Sc5RhAu4 [#123] by DFT-r2SCAN => theoretical energy band gap 0.0 eV
NaBa3RuO6 [#167], Fe on the Ru site, 1-in-4 replacement by DFT-r2SCAN (remark: not the ground state; doubtful: two programs disagree under PBEsol) => energy of substitution 0.1 eV
Ba3TcO6 [#12] by BEEF-vdW (remark: doubtful: it includes the strain energy of another functional's geometry) => heat of formation -2.4 eV atom⁻¹
SrV2O6(010) slab [#12], slab thickness = 7.3 Å by r2SCAN+D3(BJ) => ionization potential 6.6 eV